{"formula": "otherwise H-covered diamond(110)", "case": "reaction Cl* + H* → HCl(g) (recombinative desorption) at two bonded surface atoms (C-Cl and C-H), 1.07 nm² cell", "xc": "transition-state theory on rev-vdW-DF2//r2SCAN+rVV10", "remark": "r2SCAN+rVV10 missed its lab check on barriers; a higher saddle may lie on the way; the products lie above the transition state; the saddle may be that of another motion", "log10 of the rate constant in s⁻¹ at 700 °C": 5.6, "log10 of the rate constant in s⁻¹ at 900 °C": 7.5, "log10 of the rate constant in s⁻¹ at 1100 °C": 8.9}
{"formula": "interstitial H near the interfaces of Hf₀.₅Zr₀.₅O₂ over SiO₂ on Si(001)", "case": "0.7 Å into the amorphous SiO2 from interface 2, the first interface of SiO2 with Hf0.5Zr0.5O2, bonded to 1 O at charge +1, bonded to 1 Hf + 1 Zr at charge -1", "xc": "TASK", "remark": "one site in one model; one charge is only metastable; the H stays a proton, with its electrons on the stack's own atoms; the same calculation in HSE06 missed its lab check", "Fermi energy relative to the Si VBM at which charge states +1 and 0 are equally stable [eV]": 1.48}
{"formula": "gas-phase reaction LaCp2(vinyl) → LaCp2 + vinyl", "xc": "PBE0-D3(BJ)", "remark": "not checked against measurements", "ΔS of reaction at T = 298 K and p = 1 bar [J/(mol K)]": 180}
{"formula": "c-In₂O₃", "case": "pair made of gallium at the indium position and carbon at the oxygen position, q = +4, point group C1", "xc": "HSE06 at r2SCAN's lattice", "remark": "the defect has a further local mode, which wasn't calculated", "⟨d(C–O)⟩ over 2 O neighbors of the defect C [angstrom]": 1.263}
{"formula": "O_i near the SiO₂/Si₃N₄ interface", "case": "on the a-SiO₂ side, 0.5 Å from interface 2, bonds to Si: 2 at charge +2, 2 at charge -2", "xc": "HSE06", "remark": "one site in one model; includes a wider rearrangement of the stack; its depth differs with its charge; this method missed its lab check", "trap energy ET − EV for the 0/-2 transition, with respect to the a-Si₃N₄ valence band [eV]": 1.56, "trap level (0/-2) below EC of a-Si₃N₄ [eV]": 2.88, "trap energy ET − EV for the 0/-2 transition, with respect to the a-SiO₂ valence band [eV]": 3.89, "trap level (0/-2) below EC of a-SiO₂ [eV]": 3.58}
{"formula": "amorphous SiO2 with 2.1 OSiMe3 and 2.1 OH per nm²", "case": "F atom (bonded to Mo; one of 6 alike) of intact adsorbed MoF6, coverage 0.69 per nm²", "xc": "r2SCAN ΔSCF on r2SCAN+rVV10 geometries", "remark": "not checked against measurements; one small patch, and a learned potential made the glass; the surface is metastable, as it has a lower form; at best metastable, as a reacted form is lower; less sure, as electrons probably drifted into a level that the hole pulls down", "F 1s XPS chemical shift referenced to the F atom bonded to Mo in the free MoF₆ molecule [eV]": -2.25, "final-state term of ΔBE(F 1s) vs. gas-phase MoF₆ (reference F bonded to Mo) [eV]": -1.14}
{"formula": "entrance-channel complex of the gas-phase Hf(CH₃O)₂(CH₃)₂ + Al(CH₃)₃ → Hf(CH₃O)(CH₃)₃ + Al(CH₃O)(CH₃)₂ exchange reaction", "case": "in the singlet electronic state", "xc": "ωB97X-D3(BJ)", "Al–O separation for the bond created by the reaction [angstrom]": 3.93, "Al–O Mayer BO (bond made in the reaction)": 0.00}
{"formula": "orthorhombic RhSi (rhodium silicide)", "sg": "Pnma", "case": "helium interstitial defect, energetically preferred site, He with 4 Si and 5 Rh neighbors", "xc": "r2SCAN", "minimum He-Si distance [angstrom]": 2.01, "minimum He-Rh distance [angstrom]": 2.36, "distance between the He atom and the closest Si site of the perfect lattice [angstrom]": 1.86}